{"formula": "Ca2Au2Ga3", "sg": "C2/m", "xc": "r²SCAN", "elastic constant (C44) [GPa]": 40.3, "elastic constant (C55) [GPa]": 22.5, "elastic constant (C66) [GPa]": 31.8, "elastic constant (C15) [GPa]": 0.8, "elastic constant (C25) [GPa]": -6.7, "elastic constant (C35) [GPa]": 0.3}